First-principles data

Task: estimate the r²SCAN+rVV10 result for CaAlGe (space group P-6m2).
Answer: formation energy from the elements -0.5 eV atom⁻¹

Q: What does r²SCAN give for KSr2Ni3N3 (space group No. 47)?
A: The formation energy from the elements is -0.5 eV atom⁻¹.